* monoclinic iron oxide FeO<sub>4</sub> (C2/c): r2SCAN+D3(BJ) (remark: doubtful) orientationally averaged effective hole mass (harmonic average) 2.821 m_0
* orthorhombic hafnium zirconium niobium nitride HfZr<sub>2</sub>Nb<sub>2</sub>N<sub>5</sub> (Immm), +3% biaxial strain in the (001) plane, other dimensions held: PBEsol density of states within about 0.2 eV of the Fermi energy 0.430 states/eV per atom, ΔE vs. the undeformed cell 38.14 meV per atom, average in-plane stress (σ<sub>xx</sub> + σ<sub>yy</sub>)/2 (tensile > 0) 17.42 GPa
* α-MoSi<sub>2</sub> (I4/mmm), at 4 GPa: PBE density of states within about 0.2 eV of the Fermi energy 0.083 states/eV per atom
* cubic tantalum titanium carbide Ta<sub>3</sub>TiC<sub>4</sub> (Pm-3m): PBEsol density of states within about 0.2 eV of the Fermi energy 0.293 states/eV per atom